Calculated properties

r2SCAN gives trigonal TaNbC (P3m1) an occupation n_5d per Ta atom of 3.8, a barycentre of the filled part of the Ta 5d band referenced to the Fermi energy of -2.99 eV, an occupation n_4d per Nb atom of 4.0, a barycentre of the filled part of the Nb 4d band referenced to the Fermi energy of -2.82 eV, an occupation n_2p per C atom of 3.2 and a barycentre of the filled part of the C 2p band referenced to the Fermi energy of -4.68 eV. r2SCAN predicts that CrNi6Rh2 (C2/m) has an occupation n_3d per Cr atom of 5.0, a barycentre of the filled part of the Cr 3d band referenced to the Fermi energy of -2.55 eV, an occupation n_3d per Ni atom of 8.8, a barycentre of the filled part of the Ni 3d band referenced to the Fermi energy of -2.25 eV, an occupation n_4d per Rh atom of 8.4 and a barycentre of the filled part of the Rh 4d band referenced to the Fermi energy of -3.25 eV. r2SCAN+rVV10 gives triclinic C18H13NO2 (P-1) an occupation n_2p per C atom of 2.7, an occupied C 2p band center relative to the valence band maximum of -4.95 eV, an occupation n_1s per H atom of 0.7, an occupied H 1s band center relative to the valence band maximum of -5.72 eV, an occupation n_2p per O atom of 4.5 and an occupied O 2p band center relative to the valence band maximum of -4.12 eV. r2SCAN gives hexagonal ZrMn6Si6 (P6/mmm) an occupation n_4d per Zr atom of 3.3, a barycentre of the filled part of the Zr 4d band referenced to the Fermi energy of -2.95 eV, an occupation n_3d per Mn atom of 5.9, a barycentre of the filled part of the Mn 3d band referenced to the Fermi energy of -2.28 eV, an occupation n_3p per Si atom of 2.9 and a barycentre of the filled part of the Si 3p band referenced to the Fermi energy of -4.01 eV. r2SCAN gives Pd6PtAg (P4/mmm) an occupation n_4d per Pd atom of 9.3, a barycentre of the filled part of the Pd 4d band referenced to the Fermi energy of -2.48 eV, an occupation n_5d per Pt atom of 8.9, a barycentre of the filled part of the Pt 5d band referenced to the Fermi energy of -3.00 eV, an occupation n_4d per Ag atom of 9.8 and a barycentre of the filled part of the Ag 4d band referenced to the Fermi energy of -4.21 eV. r2SCAN predicts that tetragonal La4CoRu3Si4 (P-4m2) has an occupation n_5d per La atom of 2.3, a barycentre of the filled part of the La 5d band referenced to the Fermi energy of -1.96 eV, an occupation n_4f per La atom of 0.2, a barycentre of the filled part of the La 4f band referenced to the Fermi energy of -1.78 eV, an occupation n_3d per Co atom of 7.9 and a barycentre of the filled part of the Co 3d band referenced to the Fermi energy of -1.76 eV. r2SCAN predicts that cubic LaMg2In (F-43m) has an occupation n_5d per La atom of 3.0, a barycentre of the filled part of the La 5d band referenced to the Fermi energy of -2.11 eV, an occupation n_4f per La atom of 0.2, a barycentre of the filled part of the La 4f band referenced to the Fermi energy of -0.99 eV, an occupation n_5s per In atom of 1.3 and a barycentre of the filled part of the In 5s band referenced to the Fermi energy of -5.86 eV. r2SCAN predicts that Mg5InSn2 (Immm) has an occupation n_5s per In atom of 1.7, a barycentre of the filled part of the In 5s band referenced to the Fermi energy of -4.94 eV, an occupation n_5p per In atom of 2.5, a barycentre of the filled part of the In 5p band referenced to the Fermi energy of -2.85 eV, an occupation n_5s per Sn atom of 1.8 and a barycentre of the filled part of the Sn 5s band referenced to the Fermi energy of -7.31 eV. r2SCAN gives tetragonal TiNi2Ga5 (I4/mmm) an occupation n_3d per Ti atom of 3.1, a barycentre of the filled part of the Ti 3d band referenced to the Fermi energy of -1.92 eV, an occupation n_3d per Ni atom of 8.9, a barycentre of the filled part of the Ni 3d band referenced to the Fermi energy of -2.25 eV, an occupation n_4s per Ga atom of 1.0 and a barycentre of the filled part of the Ga 4s band referenced to the Fermi energy of -7.26 eV. r2SCAN gives alpha-LiGaSiO4 an occupation n_2p per O atom of 5.1 and an occupied O 2p band center relative to the valence band maximum of -2.23 eV. r2SCAN gives rhombohedral TiMo7 (R-3m) an occupation n_3d per Ti atom of 2.8, a barycentre of the filled part of the Ti 3d band referenced to the Fermi energy of -1.74 eV, an occupation n_4d per Mo atom of 5.2 and a barycentre of the filled part of the Mo 4d band referenced to the Fermi energy of -2.65 eV. r2SCAN predicts that Ni4Rh4Ga (I4/mmm) has an occupation n_3d per Ni atom of 8.8, a barycentre of the filled part of the Ni 3d band referenced to the Fermi energy of -1.93 eV, an occupation n_4d per Rh atom of 8.3, a barycentre of the filled part of the Rh 4d band referenced to the Fermi energy of -2.93 eV, an occupation n_4s per Ga atom of 1.2 and a barycentre of the filled part of the Ga 4s band referenced to the Fermi energy of -7.58 eV. r2SCAN+rVV10 predicts that orthorhombic RbLaSiS4 (Pnma) has an occupation n_3p per S atom of 4.8 and an occupied S 3p band center relative to the valence band maximum of -1.80 eV. r2SCAN predicts that orthorhombic Nd3Ag4Sn4 (Immm) has an occupation n_5p per Sn atom of 3.2 and a barycentre of the filled part of the Sn 5p band referenced to the Fermi energy of -2.37 eV. r2SCAN gives monoclinic CsRbSiO3 (C2/m) an occupation n_5p per Cs atom of 5.9, an occupied Cs 5p band center relative to the valence band maximum of -7.00 eV, an occupation n_4p per Rb atom of 6.0, an occupied Rb 4p band center relative to the valence band maximum of -9.43 eV, an occupation n_3p per Si atom of 1.0 and an occupied Si 3p band center relative to the valence band maximum of -3.51 eV. r2SCAN predicts that Y6FeSe2 (P-62m) has an occupation n_4d per Y atom of 2.2, a barycentre of the filled part of the Y 4d band referenced to the Fermi energy of -1.62 eV, an occupation n_3d per Fe atom of 6.7, a barycentre of the filled part of the Fe 3d band referenced to the Fermi energy of -2.46 eV, an occupation n_4p per Se atom of 4.6 and a barycentre of the filled part of the Se 4p band referenced to the Fermi energy of -4.81 eV.